Calculated properties

1. ZrNbSe$_2$Te$_2$ in P2/m: HSE06+D3(BJ) min. optical phonon freq. at Γ (imag. as negative) 103.5 cm-1
2. MgB2GeO6 in R-3, +1.5% biaxial strain in the (11-20) plane: DFT-PBEsol min. optical phonon freq. at Γ (imag. as negative) 248.9 cm-1, mean electronic dielectric constant ε$_∞$ 3.407, polarization-averaged long-wavelength refractive index 1.846
3. BaAuGa$_3$ in I4mm: DFT-PBEsol min. optical phonon freq. at Γ (imag. as negative) 67.23 cm-1
4. rhombohedral RbK2LaCl6 in R3, No. 146, +4.5% [0001] uniaxial strain: DFT-r2SCAN min. optical phonon freq. at Γ (imag. as negative) 50.51 cm-1, mean electronic dielectric constant ε$_∞$ 2.298, polarization-averaged long-wavelength refractive index 1.516, extraordinary minus ordinary refractive index 0.000
5. NaAlSe$_2$ in I$\bar{4}$2d: DFT-PBEsol min. optical phonon freq. at Γ (imag. as negative) 55.75 cm-1, mean electronic dielectric constant ε$_∞$ 4.868, polarization-averaged long-wavelength refractive index 2.206, extraordinary minus ordinary refractive index -0.004
6. NiSn2 in Fm-3m: MACE-MPA-0 (machine-learned potential) min. optical phonon freq. at Γ (imag. as negative) 130.9 cm-1
7. ordered Ga$_{0.75}$Al$_{0.25}$As in R3m, on the lattice of Ga3AlP4: PET-OMAD-S+D3(BJ) (machine-learned potential) min. optical phonon freq. at Γ (imag. as negative) 26.78 cm-1
8. CdPbSe2 in Pmc21: DFT-HSE06 min. optical phonon freq. at Γ (imag. as negative) 18.68 cm-1